[PET-MAD-S 1.6+D3(BJ) (machine-learned potential)] GaScIn2N4 (space group P1) (remark: doubtful: the cell and its end members may not have kept one structure): energy of mixing ΔE_mix (reference states: GaIn3N4 and GaSc3N4, both in space group Cm) = 47.26 meV atom⁻¹